First-principles data

PET-OMat-S (machine-learned potential) run on ordered InAs0.5P0.5 (Cm, #8) finished: enthalpy of formation = -0.22 eV/atom
DFT-PBE run on Al2As2GaP (Imm2, #44), (010) surface, 12.0 Å thin film finished: E_surf = 0.73 J m⁻²
WC run on ordered RuGe0.75Si0.25 (R3, #146), neutral Ge_Si defect, 32-site supercell, all Δμ = 0 relative to the elemental phases (remark: doubtful: it includes the strain energy of another functional's geometry) finished: E_form = 0.67 eV
r2SCAN+rVV10 run on Hf3SSe5 (P3m1, #156), neutral V_Se defect (site 3 of 5), 63-site supercell, all Δμ = 0 relative to the elemental phases (remark: doubtful: it includes the strain energy of another functional's geometry) finished: E_form = 3.88 eV
PET-OMat-S+D3(BJ) (machine-learned potential) run on wurtzite gallium(III) arsenide, neutral V_As defect, arsenic-rich, 36 atoms/cell finished: E_form = 3.03 eV
DFT (r2SCAN) run on Bi2I2SSe (Pmc2_1, #26) (remark: doubtful: the cell and its end members may not have kept one structure) finished: ΔE_mix vs. Pnma BiSI and Pnma BiSeI = 3.336 meV atom⁻¹
DFT-PBE run on TiW4 (R-3m, #166), (0001) surface, 9.2 Å thin film finished: average nearest-neighbor distance = 2.608 Å, extent of the slab's atomic coordinates along the surface normal = 7.723 Å, separation of the closest pair of atoms = 2.499 Å
MACE-MPA-0+D3(BJ) (machine-learned potential) run on Sn4S5Se3 (Pm) finished: G_Hill = 22.47 GPa, Young's modulus E in the Hill approximation = 55.51 GPa, VRH Poisson's ratio = 0.235
HSE03 run on ordered Zr0.75Ti0.25Se2 (Pmm2, #25), sheet, 1 ML (remark: doubtful: differences from other cells or methods may come from unequal k-meshes, smearings or other settings) finished: calculated Eg^dir = 1.246 eV
DFT-PBE run on As2CCa3V (P-6m2, #187), Lu_V defect, site fraction 1/4 (remark: doubtful: it includes the strain energy of another functional's geometry) finished: substitution energy = -1.76 eV
DFT-PBE run on AuAg3 (P63/mmc), (0001) surface, 7.2 Å film finished: average nearest-neighbor distance = 2.921 Å, extent of the slab's atomic coordinates along the surface normal = 4.787 Å, separation of the closest pair of atoms = 2.911 Å
DFT-PBE run on ordered Mg0.75Zn0.25O (P4/mmm, #123), (110) surface, 6.4 Å thin film finished: E_vac − E_CBM = 2.60 eV